Simulation summary

## Pbca Hf0.5Zr0.5O2 doped with V on 12.5% of cation sites, charge-compensated by vacancies on 3.12% of cation sites, cell and ions relaxed to zero stress, single Zr14Hf13V4O64 SQS cell
r2SCAN+rVV10 results
remark: not checked against measurements
calculated electronic band gap (counting any defect levels): 1.98 eV

## layered perovskite Sr3Ti2O7 (Ruddlesden-Popper type) with Ba occupying 4 of the Sr sites in every 2 formula units, lowest-energy config. found, stress = 0, SG I4/mmm
DFT (LDA) results
remark: not checked against measurements
calculated electronic band gap: 1.94 eV

## Hf0.5Zr0.5O2 in the antipolar Pbca structure with a cation-site Ce doping level of 6.25%, +3% biaxial strain relative to the polar phase's (111) plane, lowest-energy orientation for this phase, one Hf15Zr15Ce2O64 SQS cell
r2SCAN+rVV10 results
remark: not checked against measurements
calculated electronic band gap (counting any defect levels): 2.28 eV

## rock salt AlN with Mg on 12.5% of the cation sites and Hf on 12.5% of the cation sites, stress-free, one quasi-random Al36Mg6Hf6N48 cell
HSE06 on r2SCAN+rVV10 geometries results
remark: this method missed its lab check
calculated electronic band gap (counting any defect levels): 3.11 eV

## wurtzite GaN with Y on 16.7% of the cation sites, (0001) film at -3% biaxial strain, one quasi-random Ga40Y8N48 cell, uniform polarization reversal through the layered hexagonal structure
HSE06 on r2SCAN+rVV10 geometries results
calculated electronic band gap (at the transition state): 2.49 eV

## Hf0.5Zr0.5O2:Y (Pca2₁, 6.25% cation-site substitution, 1.56% of O sites vacant for charge balance), ε = -1% (biaxial), (111) film, Hf15Zr15Y2O63 SQS supercell, uniform P reversal along the tetragonal-mediated path
HSE06 on r2SCAN+rVV10 geometries results
calculated electronic band gap (at the transition state): 5.33 eV

## TiO2 (rutile), (101) film clamped to the lattice of SnO2, space group Pc
DFT (PBEsol) results
remark: not checked against measurements
calculated electronic band gap: 2.21 eV

## tetragonal ZrO2 (P42/nmc) with cation sites 6.25% occupied by La and O sites 1.56% vacant for compensation and 3.12% vacant uncompensated, cell and ions relaxed to zero stress, single Zr30La2O61 SQS cell
hybrid DFT (HSE06) results
remark: not checked against measurements
calculated electronic band gap (counting any defect levels): 1.83 eV

## m-phase HfO2 (P21/c) with a titanium content of 37.5% of all cations, cell and ions relaxed to zero stress, single Hf20Ti12O64 SQS cell
hybrid DFT (HSE06) results
remark: not checked against measurements
calculated electronic band gap (counting any defect levels): 4.44 eV

## polar orthorhombic (Pca21) ZrO2 with uncompensated vacancies on 1.56% of the O sites, (111) film at -2% biaxial strain, Zr32O63 cell
DFT (r2SCAN) results
remark: not checked against measurements
calculated electronic band gap (counting any defect levels): 1.75 eV

## Hf0.5Zr0.5O2:Mn (Pca2₁, 3.12% cation-site substitution, 1.56% of O sites vacant for charge balance), cell and ions relaxed to zero stress, single Zr16Hf15MnO63 SQS cell
hybrid DFT (HSE06) results
remark: not checked against measurements
calculated electronic band gap (counting any defect levels): 3.81 eV

## perovskite-type SrTiO3 in which magnesium replaces 1 of the titanium atoms and lanthanum replaces 2 of the strontium atoms in 4 formula units, space group P1, fully optimized lattice, most stable atomic arrangement found
DFT (PBEsol) results
remark: not checked against measurements
calculated electronic band gap: 2.20 eV

## Hf0.5Zr0.5O2:Cd (Pca2₁, 9.38% cation-site substitution, 4.69% of O sites vacant for charge balance), zero pressure, single Zr15Hf14Cd3O61 SQS realization, lowest switching path found with all atoms free to move independently, 32 f.u.
HSE06 on r2SCAN+rVV10 geometries results
remark: the polar phase is strongly distorted; a more distorted form of the stress-free polar phase is lower; the saddle is unconfirmed
calculated electronic band gap (at the transition state): 4.90 eV

## bilayer H-MoTe2 with 3R-type AbA BcB stacking, under +2% biaxial strain, stacking listed bottom to top, anions in uppercase
HSE06 on r2SCAN+rVV10 geometries results
remark: not checked against measurements
calculated electronic band gap: 1.09 eV

## perovskite SrTiO3 with 2 Y for Sr and 2 Al for Ti in 8 formula units, one quasi-random cell, stress-free, space group P1
DD-PBE0 on r2SCAN+rVV10 geometries results
remark: not checked against measurements
calculated electronic band gap: 3.79 eV

## wurtzite Al0.67Sc0.33N with In on 16.7% of the cation sites, stress-free, one quasi-random Al24Sc16In8N48 cell
hybrid DFT (HSE06) results
remark: this method missed its lab check
calculated electronic band gap (counting any defect levels): 3.92 eV

## wurtzite GaN with compensating vacancies on 4.17% of the cation sites and compensating vacancies on 4.17% of the N sites, stress-free, Ga46N46 cell
r2SCAN+rVV10 results
remark: the same calculation in HSE06 missed its lab check
calculated electronic band gap (counting any defect levels): 0.92 eV

## zb-Al0.83Sc0.17N:In with In on 8.33% of cation sites, cell and ions relaxed to zero stress, single Al36Sc8In4N48 SQS cell
HSE06 on r2SCAN+rVV10 geometries results
remark: this method missed its lab check
calculated electronic band gap (counting any defect levels): 4.20 eV

## wurtzite GaN with Lu on 8.33% of the cation sites, (0001) film at -2% biaxial strain, one quasi-random Ga44Lu4N48 cell
HSE06 on r2SCAN+rVV10 geometries results
remark: this method missed its lab check
calculated electronic band gap (counting any defect levels): 3.39 eV

## perovskite SrTiO3 with 1 La for Sr and 1 Al for Ti in 4 formula units, lowest arrangement found, (001) film at +1% biaxial strain, space group P1
DD-PBE0 on r2SCAN+rVV10 geometries results
remark: not checked against measurements; for one orientation of the dopants
calculated electronic band gap: 3.52 eV

## orthorhombic lanthanum yttrium oxide (Pnma, No. 62)
HSE06 on r2SCAN+rVV10 geometries results
calculated electronic band gap: 6.41 eV

## Al-doped CaTiO3 perovskite with 1 Al on Ti sites and 1 interstitial hydrogen per 8 f.u., space group P1, fully optimized lattice, most stable atomic arrangement found
HSE06 on r2SCAN+rVV10 geometries results
remark: not checked against measurements
calculated electronic band gap: 3.95 eV

## Lu-doped wurtzite Al0.83Sc0.17N with Lu on 8.33% of cation sites, cell and ions relaxed to zero stress, single Al36Sc8Lu4N48 SQS cell
hybrid DFT (HSE06) results
remark: this method missed its lab check
calculated electronic band gap (counting any defect levels): 4.86 eV

## rocksalt-structured Al0.67Sc0.33N with substitutional Y at a cation fraction of 4.17%, cell and ions relaxed to zero stress, single Al30Sc16Y2N48 SQS cell
HSE06 on r2SCAN+rVV10 geometries results
remark: this method missed its lab check
calculated electronic band gap (counting any defect levels): 2.28 eV

## orthorhombic Pca2_1 HfO2 with La and Sc on 6.25% and 6.25% of the cation sites and compensating V_O on 3.12% of the O sites, stress-free, single Hf28La2Sc2O62 special quasirandom structure, collective polarization reversal through the nonpolar tetragonal intermediate
HSE06 on r2SCAN+rVV10 geometries results
remark: the tetragonal structure is no minimum here, so the path may pass by others
calculated electronic band gap (at the transition state): 5.21 eV

## Mg-doped wurtzite ZnO with Mg on 41.7% of cation sites, σ = 0, Zn28Mg20O48 SQS (one configuration), homogeneous P reversal, wurtzite → h-BN-like → inverted wurtzite
HSE06 on r2SCAN+rVV10 geometries results
calculated electronic band gap (at the transition state): 3.59 eV

## h-BN-like GaN with 41.7% Sc substitution on the cation sublattice, layers constrained to be planar, epitaxial constraint: wurtzite-phase (0001), biaxial strain +3%, single quasirandom configuration, Ga28Sc20N48
r2SCAN+rVV10 results
remark: the same calculation in HSE06 missed its lab check
calculated electronic band gap (counting any defect levels): 2.08 eV

## vacancy-compensated Sc-doped HfO2 in the antipolar Pbca structure, 18.8% Sc on cation sites, 4.69% V_O on O sites, cell and ions relaxed to zero stress, single Hf26Sc6O61 SQS cell
HSE06 on r2SCAN+rVV10 geometries results
remark: not checked against measurements
calculated electronic band gap (counting any defect levels): 5.43 eV

## Al-doped wurtzite Ga0.75Sc0.25N with Al on 50% of cation sites, cell and ions relaxed to zero stress, single Al24Sc12Ga12N48 SQS cell
r2SCAN+rVV10 results
remark: the same calculation in HSE06 missed its lab check
calculated electronic band gap (counting any defect levels): 3.82 eV

## Hf0.5Zr0.5O2:Ca (Pca2₁, 3.12% cation-site substitution, 1.56% of O sites vacant for charge balance), ε = +2% (biaxial), (111) film, Zr16Hf15CaO63 SQS supercell, uniform P reversal along the tetragonal-mediated path
HSE06 on r2SCAN+rVV10 geometries results
remark: the tetragonal structure is no minimum here, so the path may pass by others
calculated electronic band gap (at the transition state): 5.48 eV

## 4-layer-thick MoS2 nanosheet with AbA-CaC-BcB-CbC stacking order, stacking listed bottom to top, anions in uppercase
optB86b-vdW results
remark: not checked against measurements
calculated electronic band gap: 1.00 eV

## wurtzite-type AlN with strontium substituted on 12.5% and zirconium on 12.5% of the cation sites, cell and ions relaxed to zero stress, single Al36Sr6Zr6N48 SQS cell
DFT (r2SCAN) results
remark: the same calculation in HSE06 missed its lab check
calculated electronic band gap (counting any defect levels): 1.50 eV